Calculated properties

At the HSE06 level, B at the Al position (B_Al) in InAl3P4 (P-43m, No. 215) (alloy with ordered site occupancies) shows an only stable charge state q of 0.00 e.